DFT results

Within PBEsol on HSE06 geometries, a Ti–N defect pair (Ti_Si–Nᵢ) in 4H-silicon carbide (4H polytype, charge +2, spin 1/2, on the quasi-cubic site of Si, about Cs symmetry, nucleus: C with 4 Si at 1.84 to 1.89 Å, 3.76 Å from the atom with the most spin, mean of 2 alike) is found to have a ¹³C isotropic hyperfine parameter a_iso of 9.13 MHz, an anisotropic ¹³C HFC A_aniso (A∥ = A_iso + 2A_aniso) of 2.51 MHz and a net unpaired spin inside the atomic Voronoi polyhedron of 0.022 electrons.